Relaxed structures from a DFT study of these cases:
- trihydrido(trimethylamine)aluminium adsorbed on a full inhibitor layer of aniline (bound by aniline → C6H6N* + ½ H2; 4.5 per nm²) on bare TiN(100)
- the reaction [C6H5N]H* + AlH3(NMe3) → [C6H5N]AlH2(NMe3)* + H2 (AlH3(NMe3) = trihydrido(trimethylamine)aluminium) at a full inhibitor layer of aniline (bound by aniline → C6H6N* + ½ H2; 4.5 per nm²) on bare TiN(100)
- the reaction AlH3(NMe3) → AlH3* + NMe3* (AlH3(NMe3) = trihydrido(trimethylamine)aluminium) at a full inhibitor layer of aniline (bound by aniline → C6H6N* + ½ H2; 4.5 per nm²) on bare TiN(100)
- trihydrido(trimethylamine)aluminium adsorbed on a full inhibitor layer of aniline (bound by aniline → C6H6N* + ½ H2; 4.5 per nm²), less one molecule per cell, on bare TiN(100)
- the reaction [C6H5N]H* + AlH3(NMe3) → [C6H5N]AlH2(NMe3)* + H2 (AlH3(NMe3) = trihydrido(trimethylamine)aluminium) at a full inhibitor layer of aniline (bound by aniline → C6H6N* + ½ H2; 4.5 per nm²), less one molecule per cell, on bare TiN(100)

They can include metastable forms and reference structures, such as a clean host or a free molecule. Learned potentials proposed many of the starting structures, and made any amorphous part.

A slab (AlC45H54N88Ti80), relaxed in r2SCAN+rVV10 with the first 80 atoms held:
268
Lattice="13.3585 0 0 0 13.3585 0 0 0 30" pbc="T T F"
N 0 0 6
N 6.679 0 6
Ti 4.676 0.668 6
Ti 11.355 0.668 6
N 2.672 1.336 6
N 9.351 1.336 6
Ti 0.668 2.004 6
Ti 7.347 2.004 6
N 5.343 2.672 6
N 12.023 2.672 6
Ti 3.34 3.34 6
Ti 10.019 3.34 6
N 1.336 4.008 6
N 8.015 4.008 6
Ti 6.011 4.676 6
Ti 12.691 4.676 6
N 4.008 5.343 6
N 10.687 5.343 6
Ti 2.004 6.011 6
Ti 8.683 6.011 6
N 0 6.679 6
N 6.679 6.679 6
Ti 4.676 7.347 6
Ti 11.355 7.347 6
N 2.672 8.015 6
N 9.351 8.015 6
Ti 0.668 8.683 6
Ti 7.347 8.683 6
N 5.343 9.351 6
N 12.023 9.351 6
Ti 3.34 10.019 6
Ti 10.019 10.019 6
N 1.336 10.687 6
N 8.015 10.687 6
Ti 6.011 11.355 6
Ti 12.691 11.355 6
N 4.008 12.023 6
N 10.687 12.023 6
Ti 2.004 12.691 6
Ti 8.683 12.691 6
Ti 0 0 8.112
Ti 6.679 0 8.112
N 4.676 0.668 8.112
N 11.355 0.668 8.112
Ti 2.672 1.336 8.112
Ti 9.351 1.336 8.112
N 0.668 2.004 8.112
N 7.347 2.004 8.112
Ti 5.343 2.672 8.112
Ti 12.023 2.672 8.112
N 3.34 3.34 8.112
N 10.019 3.34 8.112
Ti 1.336 4.008 8.112
Ti 8.015 4.008 8.112
N 6.011 4.676 8.112
N 12.691 4.676 8.112
Ti 4.008 5.343 8.112
Ti 10.687 5.343 8.112
N 2.004 6.011 8.112
N 8.683 6.011 8.112
Ti 0 6.679 8.112
Ti 6.679 6.679 8.112
N 4.676 7.347 8.112
N 11.355 7.347 8.112
Ti 2.672 8.015 8.112
Ti 9.351 8.015 8.112
N 0.668 8.683 8.112
N 7.347 8.683 8.112
Ti 5.343 9.351 8.112
Ti 12.023 9.351 8.112
N 3.34 10.019 8.112
N 10.019 10.019 8.112
Ti 1.336 10.687 8.112
Ti 8.015 10.687 8.112
N 6.011 11.355 8.112
N 12.691 11.355 8.112
Ti 4.008 12.023 8.112
Ti 10.687 12.023 8.112
N 2.004 12.691 8.112
N 8.683 12.691 8.112
N 13.353 0.001 10.236
Ti 4.701 0.664 10.23
Ti 11.342 0.665 10.23
N 2.679 1.337 10.243
N 9.345 1.33 10.234
Ti 0.671 2.026 10.198
Ti 7.343 2.002 10.238
N 12.013 2.676 10.243
Ti 3.351 3.374 10.244
Ti 9.993 3.352 10.223
Ti 6.045 4.679 10.245
Ti 12.718 4.681 10.227
N 10.686 5.343 10.238
N 4.015 5.353 10.215
Ti 1.977 6.014 10.244
Ti 8.646 6.002 10.228
Ti 4.704 7.329 10.241
Ti 11.387 7.333 10.221
N 2.683 8.009 10.239
N 9.358 8.009 10.239
Ti 0.683 8.677 10.239
Ti 7.346 8.691 10.222
N 12.015 9.35 10.24
N 5.335 9.359 10.246
Ti 9.981 10.037 10.221
Ti 12.728 11.332 10.215
Ti 6.046 11.363 10.229
N 4.012 12.017 10.24
N 10.683 12.023 10.243
Ti 1.994 12.67 10.221
Ti 8.634 12.686 10.22
N 6.672 0.005 10.261
N 5.345 2.679 10.252
N 1.343 4.008 10.267
N 8.017 4 10.26
N 0.001 6.682 10.257
N 6.683 6.687 10.258
Ti 3.304 10.024 10.255
N 1.338 10.679 10.27
N 8.013 10.686 10.252
Ti 2.644 1.327 12.222
Ti 9.337 1.332 12.242
Ti 12.02 2.647 12.242
Ti 10.7 5.336 12.232
Ti 9.35 8.026 12.22
Ti 12.032 9.347 12.23
Ti 5.361 9.35 12.243
Ti 3.99 12.008 12.246
Ti 10.681 12.03 12.225
Ti 13.351 13.356 12.225
N 4.652 0.67 12.316
N 0.633 1.968 12.261
N 7.346 1.991 12.32
Ti 5.365 2.644 12.319
N 10.033 3.337 12.335
N 3.385 3.366 12.314
N 6.031 4.686 12.329
Ti 4.046 5.39 12.264
N 1.994 6.008 12.314
N 8.707 6.009 12.33
N 11.337 7.356 12.324
Ti 2.663 8.029 12.265
N 0.668 8.681 12.316
N 7.358 8.699 12.293
N 10.029 10.02 12.341
N 6.003 11.35 12.349
N 12.663 11.365 12.326
N 1.998 12.707 12.349
N 8.687 12.709 12.322
N 11.35 0.66 12.384
N 12.688 4.667 12.375
N 4.698 7.36 12.355
N 3.334 10.019 12.416
Ti 1.295 3.987 12.483
Ti 8.037 3.995 12.484
Ti 6.707 6.702 12.528
Ti 13.33 6.679 12.521
Ti 6.638 13.347 12.511
Ti 1.326 10.687 12.562
Ti 8.05 10.672 12.552
H 3.93 5.254 14.136
H 2.877 7.182 14.211
H 9.83 1.883 14.261
H 4.916 2.738 14.309
N 1.725 3.354 14.328
H 3.906 12.83 14.252
Al 3.522 3.663 14.414
H 10.713 6.059 14.392
N 6.539 0.067 14.512
N 7.985 3.846 14.502
N 7.004 6.803 14.495
N 13.292 6.861 14.505
H 2.716 7.88 14.47
H 5.212 8.809 14.532
N 0.872 10.74 14.53
N 8.148 10.756 14.491
H 13.353 11.251 14.578
H 7.808 6.231 14.741
H 9.979 8.76 14.7
H 7.485 11.494 14.741
H 7.39 0.468 14.906
H 7.277 4.469 14.879
H 0.754 7.336 14.869
C 0.882 2.627 15.132
H 12.663 4.08 15.141
C 9.253 1.878 15.183
H 2.214 0.952 15.314
H 3.084 9.503 15.308
C 4.313 12.757 15.255
C 11.188 5.98 15.367
C 8.382 2.957 15.456
C 12.977 3.115 15.512
C 12.499 6.464 15.547
C 5.772 8.674 15.458
C 5.637 13.161 15.507
C 1.26 1.365 15.628
C 6.686 7.613 15.559
C 9.803 9.338 15.604
C 8.874 10.394 15.598
C 1.101 10.169 15.759
H 10.261 0.133 15.893
H 5.673 4.847 15.991
H 2.434 12.133 16.011
C 2.297 9.495 16.053
C 9.603 0.953 16.157
H 9.447 5.129 16.239
H 4.412 6.054 16.219
C 3.436 12.434 16.278
N 3.768 4.05 16.435
H 2.102 5.342 16.418
C 10.437 5.517 16.433
H 4.88 10.372 16.401
C 12.216 2.449 16.462
C 5.548 9.531 16.522
C 0.479 0.686 16.554
C 4.796 5.102 16.584
H 12.589 10.825 16.615
H 5.168 2.5 16.728
H 11.174 8.171 16.746
H 11.287 2.894 16.793
C 7.971 3.091 16.806
C 7.289 7.408 16.818
C 10.473 8.99 16.766
C 0.163 10.301 16.805
C 8.685 11.087 16.811
H 7.957 11.886 16.832
C 12.975 6.514 16.875
H 8.012 6.606 16.924
H 0.809 13.089 16.946
C 5.99 13.279 16.87
C 12.644 1.24 17.001
H 3.481 2.037 17.021
C 2.517 4.553 17.045
H 6.976 0.291 17.112
C 4.218 2.831 17.143
H 1.787 3.751 17.122
H 7.35 3.939 17.077
H 0.594 6.949 17.056
C 2.524 8.937 17.303
C 9.175 1.104 17.469
H 3.464 8.433 17.494
H 5.078 5.206 17.636
C 3.823 12.505 17.609
H 12.048 0.729 17.748
C 10.94 5.537 17.728
C 8.382 2.206 17.785
C 6.156 9.314 17.752
C 12.216 6.057 17.936
C 7.017 8.231 17.895
C 5.114 12.95 17.889
H 2.73 4.953 18.042
C 10.253 9.672 17.956
C 9.357 10.734 17.965
C 0.411 9.774 18.06
H 9.465 0.387 18.227
H 4.344 3.043 18.21
C 1.587 9.073 18.321
H 3.135 12.232 18.398
H 10.347 5.162 18.553
H 5.968 9.992 18.575
H 8.059 2.365 18.809
H 7.516 8.049 18.84
H 13.029 9.903 18.84
H 12.623 6.114 18.94
H 10.765 9.366 18.86
H 9.155 11.274 18.885
H 5.446 13.046 18.918
H 1.774 8.654 19.302

A slab (AlC45H52N88Ti80), relaxed in r2SCAN+rVV10 with the first 80 atoms held:
266
Lattice="13.3585 0 0 0 13.3585 0 0 0 30" pbc="T T F"
N 0 0 6
N 6.679 0 6
Ti 4.676 0.668 6
Ti 11.355 0.668 6
N 2.672 1.336 6
N 9.351 1.336 6
Ti 0.668 2.004 6
Ti 7.347 2.004 6
N 5.343 2.672 6
N 12.023 2.672 6
Ti 3.34 3.34 6
Ti 10.019 3.34 6
N 1.336 4.008 6
N 8.015 4.008 6
Ti 6.011 4.676 6
Ti 12.691 4.676 6
N 4.008 5.343 6
N 10.687 5.343 6
Ti 2.004 6.011 6
Ti 8.683 6.011 6
N 0 6.679 6
N 6.679 6.679 6
Ti 4.676 7.347 6
Ti 11.355 7.347 6
N 2.672 8.015 6
N 9.351 8.015 6
Ti 0.668 8.683 6
Ti 7.347 8.683 6
N 5.343 9.351 6
N 12.023 9.351 6
Ti 3.34 10.019 6
Ti 10.019 10.019 6
N 1.336 10.687 6
N 8.015 10.687 6
Ti 6.011 11.355 6
Ti 12.691 11.355 6
N 4.008 12.023 6
N 10.687 12.023 6
Ti 2.004 12.691 6
Ti 8.683 12.691 6
Ti 0 0 8.112
Ti 6.679 0 8.112
N 4.676 0.668 8.112
N 11.355 0.668 8.112
Ti 2.672 1.336 8.112
Ti 9.351 1.336 8.112
N 0.668 2.004 8.112
N 7.347 2.004 8.112
Ti 5.343 2.672 8.112
Ti 12.023 2.672 8.112
N 3.34 3.34 8.112
N 10.019 3.34 8.112
Ti 1.336 4.008 8.112
Ti 8.015 4.008 8.112
N 6.011 4.676 8.112
N 12.691 4.676 8.112
Ti 4.008 5.343 8.112
Ti 10.687 5.343 8.112
N 2.004 6.011 8.112
N 8.683 6.011 8.112
Ti 0 6.679 8.112
Ti 6.679 6.679 8.112
N 4.676 7.347 8.112
N 11.355 7.347 8.112
Ti 2.672 8.015 8.112
Ti 9.351 8.015 8.112
N 0.668 8.683 8.112
N 7.347 8.683 8.112
Ti 5.343 9.351 8.112
Ti 12.023 9.351 8.112
N 3.34 10.019 8.112
N 10.019 10.019 8.112
Ti 1.336 10.687 8.112
Ti 8.015 10.687 8.112
N 6.011 11.355 8.112
N 12.691 11.355 8.112
Ti 4.008 12.023 8.112
Ti 10.687 12.023 8.112
N 2.004 12.691 8.112
N 8.683 12.691 8.112
N 13.353 0.001 10.236
Ti 4.699 0.664 10.233
Ti 11.34 0.664 10.228
N 2.679 1.34 10.249
N 9.344 1.33 10.233
Ti 0.672 2.027 10.198
Ti 7.343 2.002 10.238
N 12.013 2.675 10.244
Ti 3.356 3.377 10.246
Ti 9.993 3.351 10.222
Ti 12.718 4.681 10.227
N 10.686 5.343 10.237
N 4.015 5.355 10.224
Ti 1.975 6.005 10.236
Ti 8.644 6.002 10.23
Ti 4.713 7.326 10.239
Ti 11.389 7.331 10.223
N 2.683 8.011 10.248
N 9.359 8.008 10.238
Ti 0.672 8.678 10.227
Ti 7.346 8.691 10.221
N 12.013 9.349 10.239
N 5.336 9.359 10.245
Ti 3.309 10.035 10.238
Ti 9.982 10.037 10.222
Ti 12.725 11.333 10.215
Ti 6.047 11.363 10.231
N 4.013 12.021 10.237
N 10.682 12.022 10.243
Ti 1.993 12.673 10.223
Ti 8.634 12.686 10.22
N 6.672 0.005 10.263
N 5.346 2.679 10.251
N 1.344 4.007 10.272
N 8.017 4.001 10.261
Ti 6.043 4.68 10.251
N 0.003 6.68 10.254
N 6.685 6.686 10.261
N 1.337 10.68 10.26
N 8.013 10.687 10.252
Ti 2.638 1.332 12.235
Ti 9.333 1.33 12.243
Ti 12.02 2.644 12.243
Ti 10.704 5.336 12.235
Ti 2.659 8.039 12.236
Ti 9.35 8.025 12.218
Ti 5.361 9.348 12.242
Ti 12.033 9.347 12.23
Ti 3.989 12.012 12.243
Ti 10.684 12.029 12.225
Ti 13.35 13.354 12.225
N 4.651 0.671 12.319
N 0.625 1.965 12.252
N 7.346 1.989 12.325
Ti 5.371 2.643 12.316
N 10.035 3.336 12.33
N 3.392 3.372 12.307
N 6.033 4.689 12.331
Ti 4.033 5.411 12.282
N 2.002 6.025 12.334
N 8.711 6.007 12.331
N 11.343 7.357 12.328
N 0.671 8.675 12.305
N 7.358 8.698 12.287
N 10.028 10.021 12.334
N 12.664 11.364 12.334
N 8.686 12.706 12.325
N 11.349 0.659 12.382
N 12.69 4.661 12.366
N 4.686 7.369 12.382
N 3.335 10.019 12.384
N 6.004 11.348 12.352
N 1.995 12.708 12.357
Ti 1.297 3.977 12.469
Ti 8.042 3.995 12.487
Ti 6.714 6.7 12.53
Ti 13.344 6.674 12.524
Ti 1.323 10.683 12.519
Ti 6.636 13.34 12.521
Ti 8.052 10.672 12.555
H 3.913 5.237 14.149
H 9.845 1.865 14.225
H 4.947 2.722 14.287
N 1.756 3.264 14.305
H 3.886 12.756 14.252
Al 3.54 3.629 14.393
H 10.705 6.097 14.351
N 6.517 0.037 14.52
N 8.018 3.837 14.503
N 7.062 6.81 14.492
N 13.318 6.767 14.506
H 5.21 8.745 14.533
N 0.956 10.628 14.497
N 8.164 10.717 14.496
H 10.12 8.835 14.602
H 7.884 6.262 14.727
H 2.939 8.845 14.717
H 0.18 11.248 14.717
H 7.456 11.396 14.785
H 7.365 0.432 14.923
H 7.35 4.492 14.898
H 0.822 7.155 14.884
C 9.257 1.837 15.14
C 0.905 2.554 15.112
H 12.675 3.997 15.066
H 2.24 0.887 15.347
C 11.172 5.955 15.323
C 4.301 12.671 15.251
C 8.407 2.927 15.44
C 12.989 3.04 15.459
C 12.501 6.372 15.529
C 5.788 8.647 15.453
C 9.955 9.397 15.518
C 5.619 13.093 15.507
C 1.28 1.302 15.639
C 6.741 7.624 15.553
C 2.336 8.967 15.615
C 1.282 9.9 15.609
C 8.949 10.379 15.572
H 10.241 0.06 15.806
H 5.773 4.595 16.008
H 2.437 11.985 15.996
C 9.596 0.885 16.09
H 4.616 5.915 16.111
H 9.385 5.163 16.153
C 3.431 12.309 16.268
C 12.214 2.386 16.406
N 3.804 3.985 16.408
H 2.247 5.399 16.352
C 10.387 5.502 16.37
H 4.788 10.275 16.403
C 4.904 4.962 16.547
C 5.517 9.487 16.521
C 0.488 0.639 16.565
H 11.491 8.341 16.559
C 10.729 9.103 16.629
H 5.096 2.351 16.728
H 11.276 2.83 16.711
C 8.017 3.046 16.797
C 7.369 7.455 16.806
H 3.553 7.643 16.765
C 2.706 8.315 16.785
C 0.599 10.106 16.83
H 13.117 10.793 16.845
C 8.758 11.026 16.809
C 12.964 6.358 16.862
H 8.128 6.689 16.912
H 7.959 11.752 16.886
C 5.972 13.188 16.874
C 12.639 1.19 16.978
H 3.381 2.008 17.032
H 1.79 3.835 17.042
C 2.58 4.58 16.988
H 0.827 13.056 16.985
H 6.955 0.207 17.12
C 4.17 2.751 17.138
H 7.429 3.906 17.096
H 0.602 6.729 17.064
C 9.178 1.015 17.407
H 5.155 5.101 17.603
C 3.817 12.37 17.599
H 12.033 0.692 17.723
C 10.87 5.471 17.671
C 6.14 9.3 17.747
C 8.416 2.13 17.753
C 10.53 9.763 17.837
C 12.168 5.921 17.905
C 7.063 8.267 17.882
C 9.529 10.724 17.916
C 5.1 12.833 17.886
H 2.794 4.964 17.991
C 2.051 8.563 17.985
C 0.985 9.462 17.99
H 9.458 0.277 18.147
H 4.313 2.975 18.201
H 3.135 12.069 18.385
H 10.249 5.108 18.481
H 5.915 9.961 18.575
H 11.136 9.513 18.699
H 8.109 2.277 18.783
H 7.578 8.112 18.824
H 12.567 5.932 18.913
H 2.367 8.069 18.896
H 0.447 9.661 18.91
H 9.331 11.231 18.855
H 5.431 12.918 18.917
